Calculated properties

Compound & Space group & Case & Theory & Remark & Result & experiment \\
\hline
platinum vanadium oxide (PtVO$_4$) & C2/m & - & r2SCAN+U & - & computed smallest direct gap 0.84 eV & - \\
cubic SrMoO3 & Pm-3m & (110) surface & r2SCAN & - & E$_{vac}$ − E$_F$ 3.66 eV & - \\
ordered Mg$_{0.5}$Zn$_{0.5}$S & P3m1 & temperature: 300 & Boltzmann equation in PET-MAD, on a structure that the potential relaxed and DFT didn't & - & ratio of coherences' conductivity κ$_C$ to total lattice thermal conductivity at 300 K (Boltzmann equation, machine-learned force field) 0.36 %; four-phonon scattering fraction for heat-carrying phonons at 300 K (BTE, MLIP) 9.9 %; MFP below which phonons contribute 50% of κ$_{lat}$ at 300 K (ML potential, BTE) 125.6 nm; lattice thermal conductivity along the a axis at 300 K from the Boltzmann transport equation with a machine learning interatomic potential 19.01 W/(m·K); lattice contribution to the thermal conductivity along b at 300 K (Boltzmann transport, ML interatomic potential) 19.01 W/(m·K); c-axis lattice thermal conductivity at 300 K from the Boltzmann transport equation with a machine-learned potential 15.73 W/(m·K) & - \\
SiP & P-3m1 & - & r2SCAN & - & formation energy -0.17 eV/atom & SiP (Cmc21): formation enthalpy = -62 kJ/mol (298 K, relative to white phosphorus) \\
ordered ScSe$_{0.75}$S$_{0.25}$(01-11) slab & P-3m1 & - & r2SCAN & - & surface energy γ 0.93 J/m^2 & - \\
CuGaSi2As4 & I-4 & - & DD-RSH-CAM with spin-orbit coupling & - & computed band gap 1.09 eV & - \\
lithium nickel titanium oxide (Li$_3$Ni$_7$TiO$_{11}$) & P1 & - & r2SCAN & - & G 91 GPa; elastic modulus (E) 233 GPa & - \\
ReSTe & F-43m & temperature: 600, bands: hse06, carriers: holes, doping: 19 & r2SCAN's bands fitted to HSE06's (with spin-orbit coupling) & - & E$_{CBM}$ − E$_{VBM}$ of the bands used (HSE06+SOC) 0.46 eV & - \\
actinium(III) oxide & Cmcm & temperature: 300 & r2SCAN & - & lattice thermal conductivity along the c axis at 300 K (BTE, r2SCAN) 1.92 W/(m·K) & - \\
ordered Sn$_{0.5}$Ge$_{0.5}$Te & R3m & - & Boltzmann equation in r2SCAN & - & ratio of maximum to minimum directional lattice thermal conductivity at 300 K from the Boltzmann transport equation with the r2SCAN functional 1.75; worst-direction phonon thermal conductivity k$_{ph}$ at 300 K (Boltzmann transport, r2SCAN) 0.86 W/(m·K); mean relative phonon linewidth at 300 K (BTE, r2SCAN) 2.81 %; κ$_l$,avg (300 K, phonon BTE, r2SCAN) 1.29 W/(m·K) & - \\
lithium germanide (LiGe) & I4$_1$/amd & - & r2SCAN, for the best-conducting or the mean polarisation & - & lowest plasmon resonance energy (max-conductivity or avg. polarization) 15.41 eV & - \\
potassium gold phosphide (K$_2$AuP) & Cmcm & - & r2SCAN & - & bulk modulus B 25 GPa & - \\
barium lanthanum zinc sulfide (BaLa$_2$ZnS$_5$) & I4/mcm & - & r2SCAN & - & κ$_L$ along a at 300 K (BTE, r2SCAN) 1.39 W/(m·K); component of the lattice thermal conductivity tensor along b at 300 K (DFT-r2SCAN, BTE) 1.39 W/(m·K); lattice thermal conductivity along the c axis at 300 K (BTE, r2SCAN) 1.40 W/(m·K); mean free path above which phonons carry half of the heat at 300 K (Boltzmann transport, r²SCAN) 17.3 nm; isotopically pure average lattice thermal conductivity at 300 K (r2SCAN, BTE) 1.40 W/(m·K); four-phonon contribution to the total scattering rate of heat-carrying phonons at 300 K (BTE, r2SCAN) 8.7 % & - \\
Ru2Ir & P63/mmc & wavelength: 633, thickness: 10 & PBEsol & - & mean absorption cross section per unit volume of a small sphere in water at wavelengths from 400 to 700 nm 6.2 μm² per μm³; mean absorption cross section per unit volume of a small sphere in water at wavelengths from 700 to 1350 nm 1.8 μm² per μm³; avg. imaginary dielectric constant from band-to-band transitions (800–2500 nm) 84.5 & - \\
AuSbTe & C2/c & (010) surface & r2SCAN+rVV10 & - & surface energy γ 0.41 J/m^2 & - \\
eta-N$_3$Ta$_2$ & - & - & r2SCAN & - & total magnetic moment per atom 0.00 μB per atom & - \\
titanium niobium oxide (Ti$_2$Nb$_7$O$_9$) & P4/mmm & - & r2SCAN+U & - & formation energy -2.35 eV/atom & - \\
BeAs2 & C2/c & - & r2SCAN & - & ρ 4.65 g/cm3; decomposition energy ΔE$_d$ (compound minus competing phases) -137 meV/atom; cohesive energy E$_c$ 3.42 eV/atom & - \\
tantalum rhenium boride (Ta$_7$Re$_4$B$_4$) & Immm & (010) slab & r2SCAN & - & E$_{vac}$ − E$_F$ 4.35 eV & - \\
yttrium tantalum niobium oxide (YTa$_2$NbO$_6$) & Ama2 & - & HSE06 & - & computed band gap 2.12 eV & - \\
scandium niobium nitride (Sc$_5$NbN$_6$) & C2/m & - & r2SCAN & - & lowest plasma energy ħω_p over all polarisations 4.80 eV; principal plasma energy ratio ħω_p,mid/ħω_p,max 0.96; flat-surface absorptance averaged over the solar spectrum 51 %; daylight transmittance at a film thickness of 200 nm 10 %; plasmonic quality factor −ε$_1$/ε$_2$ at 555 nm 0.00; spectral reflectance at 555 nm 11 % & - \\
Mn2GeO6 & P42/mnm & - & r2SCAN+U & - & mean atomic volume 9.3 Å3/atom & - \\
nitrogen oxide trifluoride & Pa-3 & - & r2SCAN+rVV10 & - & total magnetic moment per atom 0.00 μB per atom & - \\
γ-TeO2 & P212121 & (011) surface & r2SCAN & - & valence band maximum below the vacuum level 6.34 eV & - \\
calcium yttrium oxide (Ca$_3$YO$_4$) & P-31m & - & r2SCAN & - & bulk modulus B 85 GPa & - \\
chalcopyrite magnesium silicon arsenide & - & temperature: 300 & Boltzmann equation in r2SCAN & - & average κ$_L$ (r2SCAN, 300 K) 21.2 W/(m·K); worst-direction phonon thermal conductivity k$_{ph}$ at 300 K (Boltzmann transport, r2SCAN) 21.06 W/(m·K); ratio of maximum to minimum directional lattice thermal conductivity at 300 K from the Boltzmann transport equation with the r2SCAN functional 1.02; mean relative phonon linewidth at 300 K (BTE, r2SCAN) 0.54 %; fraction of the phonon thermal conductivity carried by interband tunneling at 300 K (r2SCAN BTE) 0.61 % & - \\
N$_{12}$NaSi$_6$TaW$_2$ & P-62m & - & HSE06 & - & computed band gap 2.20 eV & - \\
rubidium metatitanate & Cmce & - & r2SCAN+U & - & formation energy -2.61 eV/atom & - \\
sodium aurate & C2/m & temperature: 300 & Boltzmann equation in PET-MAD, on a structure that the potential relaxed and DFT didn't & - & ratio of coherences' conductivity κ$_C$ to total lattice thermal conductivity at 300 K (Boltzmann equation, machine-learned force field) 1.17 %; four-phonon scattering fraction for heat-carrying phonons at 300 K (BTE, MLIP) 10.9 %; MFP below which phonons contribute 50% of κ$_{lat}$ at 300 K (ML potential, BTE) 34.8 nm; lattice thermal conductivity along the a axis at 300 K from the Boltzmann transport equation with a machine learning interatomic potential 3.25 W/(m·K); lattice contribution to the thermal conductivity along b at 300 K (Boltzmann transport, ML interatomic potential) 37.98 W/(m·K); c-axis lattice thermal conductivity at 300 K from the Boltzmann transport equation with a machine-learned potential 5.18 W/(m·K) & - \\
ordered Mg$_{0.2}$Zn$_{0.8}$O & I4/m & - & r2SCAN & - & bulk modulus B 187 GPa & - \\
GdTiMoO6 & Pna21 & - & r2SCAN+U & the magnetic order is undecided & total magnetic moment per atom 0.00 μB per atom & - \\
B$_4$CrNO$_6$ & P6$_3$mc & - & r2SCAN+U & - & bulk modulus B 274 GPa & - \\